r2SCAN molecular dynamics run on rearranged form of bare monoclinic HfO2(001), then modified (added HCl: 2.8 per nm²), recoil ejection of HfCl from the surface, simulated at 0 K in a 1.06 nm² cell, one trajectory: HfCl (5 Hf-O bonds to the surface, Hf 2.05 Å below the highest atom) kicked as a whole along the outward normal with 17.85 eV, the departing fragment being the kicked atoms plus any ligands held on them, less any that have broken away finished: rise of the departing fragment (at 122.8 fs) = 3.51 Å, rise of the departing fragment (at 157.3 fs) = 4.01 Å, rise of the departing fragment (at 196.3 fs) = 4.50 Å, rise of the departing fragment (at 236.8 fs) = 5.00 Å, rise of the departing fragment (at 282.94 fs) = 5.50 Å
r2SCAN molecular dynamics run on reconstructed amorphous Si₃N₄ with NH₂ and NH, plus 6.9 HF per nm², recoil ejection of SiF2(NH2)(NH3) from the surface, kick along the outward normal to the group fragment of 1 Si, 2 F, 2 N and 5 H as a whole, which has 1 Si-N bond to the surface and whose Si lies 1.24 Å below the highest atom, 1.16 nm² cell at 0 K, one trajectory after a recoil of 7.98 eV, the departing fragment being the kicked atoms with any ligands that hung on them, less any that have broken away (remark: may be off, as the trajectory didn't conserve energy well; a learned potential made the glass) finished: rise of the departing fragment (at 379.7 fs) = 3.50 Å